First-principles data

SiICH3* → SiCH3* + I* on the Si-terminated tetragonal MoSi2(112) surface; harmonic transition-state theory on r²SCAN+rVV10//rev-vdW-DF2 (remark: the same calculation in rev-vdW-DF2 missed its lab check on barriers; the surface itself rearranges; the saddle is mainly another motion than the bond's breaking); log10 of the site-normalized backward rate constant in s⁻¹ at unit coverages, 300 °C: 7.1
SiH4* dissociation to SiH3* + H* on F/Mo(110) with 7.1 F atoms/nm², slab area 1.12 × 10⁻¹⁴ cm² per cell; harmonic transition-state theory on RPBE//rev-vdW-DF2 (remark: the layer rearranges into a higher form than its reference, and a lower one may exist; an adsorbed state may be short-lived); log10 of the site-normalized backward rate constant in s⁻¹ at unit coverages, 300 °C: 10.2
the reaction Ru(tmm)(CO)3* → Ru(CH2C(CH)CH2)(CO)3* + H* on Ru(0001), tmm: trimethylenemethane; harmonic transition-state theory on optB88-vdW//rev-vdW-DF2 (remark: the same calculation in rev-vdW-DF2 missed its lab check on barriers; a ligand is bound by another atom than usual); log10 of the site-normalized backward rate constant in s⁻¹ at unit coverages, 300 °C: 2.1
dissociation of adsorbed Rh(acac)3 into adsorbed Rh(acac)2 and adsorbed acac on Rh(111), acac: acetylacetonate; harmonic transition-state theory on RPBE//rev-vdW-DF2 (remark: only an estimate, as no saddle converged); log10 of the site-normalized backward rate constant in s⁻¹ at unit coverages, 300 °C: 3.7; log10 of the reactive sticking probability at 300 °C: -29.4